DFT results

Formula, Space group, Method, Remark, Energy relative to the composition-weighted average of AlGa3O6 and Lu3AlO6 in their Cm forms [meV atom⁻¹]
monoclinic Ga2AlLuO6, Cm, MACE-MPA-0 (machine-learned potential), doubtful: the cell and its end members may not have kept one structure, 14.38